Compound, Space group, System, Method, Remark, Result
GaInCdSe₂Te₂, "C2, No. 5", at 2 GPa, DFT-r2SCAN, -, static k value 10.7
CuAg₃Cl₄, "I4̄2m, No. 121", "+3.6% biaxial strain in the (100) plane, other dimensions held", GFN1-xTB (tight binding), -, "theoretical direct gap Eg,dir 1.734 eV"
IrBaAgH₆, "F4̄3m, No. 216", -, TASK, -, CBM effective mass 0.74 m0
AlGa₂AsSb₂, "I4̄m2, No. 119", -2% uniaxial strain along [110], DFT (LDA), -, DOS within ~0.2 eV of EF 0.357 states/eV per atom; total energy per atom referenced to zero strain 2.934 meV atom⁻¹; axial stress under uniaxial loading (tensile positive) -2.170 GPa
AuCaB, "P6̄m2, No. 187", -, DFT-PBEsol, without LO-TO splitting, highest-frequency Γ mode without LO–TO splitting 406 cm^-1
PdPtLa₂P₂, "P6̄m2, No. 187", -, DFT-HSE06, -, single-crystal elastic constant C33 155.4 GPa; single-crystal elastic constant C44 46.07 GPa; Poisson's ratio νH in the Hill approximation 0.302; longitudinal sound speed in the polycrystalline material 4.709 km s⁻¹; aggregate shear-wave velocity VS 2.509 km s⁻¹; elastic Debye temperature θD 302.6 K
GaInSc₂N₄, "C2/m, No. 12", -, HISS, -, theoretical bandgap energy 3.56 eV
ZrHfY₂N₂O₄, "C2, No. 5", -, DFT-HSE06, -, "theoretical direct gap Eg,dir 4.165 eV"
Hg₂Cd₂MgS₅, "R3m, No. 160", -, DFT-PBEsol, -, directionally averaged hole effective mass (harmonic mean) 0.181 m0; G_VRH 16.82 GPa; aggregate Young's modulus Y (VRH) 46.15 GPa; single-crystal elastic constant C11 89.19 GPa; single-crystal elastic constant C12 49.35 GPa
Ga₄NP₂Sb, "P3m1, No. 156", +2% uniaxial strain along [1-100], DFT-PBEsol, -, lowest zone-centre optic mode frequency (negative when imaginary) 41.86 cm^-1
ordered Sn₀.₂₅Si₀.₇₅, "P3m1, No. 156", "+1.5% biaxial strain in the (0001) plane, other dimensions held", DFT-r2SCAN, -, average nearest-neighbor distance 2.441 angstrom; shortest center-to-vertex distance in the Sn coordination polyhedron 2.551 angstrom; maximum distance from Sn to its first-shell neighbors 2.620 angstrom
MnCa₂O₂Cl₂, "I4/mmm, No. 139", -, r2SCAN+rVV10, -, atomic volume 16.6 Å³/atom
NiVBaAs₂, "I4̄m2, No. 119", -, PBEsol+DMFT, -, largest lasting magnetic moment of any d shell in the paramagnetic regime 1.041 μB; max. instantaneous d moment 2.139 μB; m*/m_band 2.043
3R delafossite CuYO₂, -, -, TASK, -, "theoretical direct gap Eg,dir 3.599 eV"
PH₂F₃, "Cmcm, No. 63", -, HSE06+D3, doubtful: two programs disagree under rVV10, atomic volume 11.7 Å³/atom
ordered Mg₀.₂Zn₀.₈Te, "I4̄m2, No. 119", -, DFT-PBEsol, -, static k value 10.8